B₃Al₂N₃P₂ [R3m] was studied in HSE06 hybrid DFT, where its ΔHf equals -0.39 eV per atom.
SrAg [R3̄m] was studied in vdW-DF-C09, where its ΔHf equals -0.17 eV per atom.